Within r²SCAN+rVV10, the band of the antisymmetric Si-O stretch of O bonded to C and Si (mixed with the O-C stretch of CH3 bonded to O; one mode per cell) at the reacting site after the step O-H* + SiPh(OMe)3 → O-SiPh(OMe)2* + MeOH on amorphous SiO2 surface model (OH coverage = 4.1 nm⁻²) (1.5 nm² per periodic cell) (remark: such values missed their lab check in r2SCAN+rVV10; one small patch, and a learned potential made the glass; the product may have lower forms) is found to have a harmonic frequency of 843 1/cm and a harmonic band position after H → D exchange of 804 1/cm. Within r²SCAN ΔSCF on r²SCAN+rVV10 geometries, a C atom (bonded to H and 2 C; one of 3 alike) of intact adsorbed pyridine on am-HfO2 with a surface OH concentration of 6.7 per nm² (adsorption density 0.84 nm⁻²) (remark: not checked against measurements; one small patch, and a learned potential made the glass) is found to have a core-level C 1s binding-energy shift relative to C bonded to H and 2 C in gaseous pyridine, a mean over 3 such atoms of -0.84 eV, an initial-state part of the C 1s shift (relative to C bonded to H and 2 C in gaseous pyridine, a mean over 3 such atoms) of 0.41 eV and a final-state (screening) part of the C 1s shift (relative to C bonded to H and 2 C in gaseous pyridine, a mean over 3 such atoms) of -1.25 eV.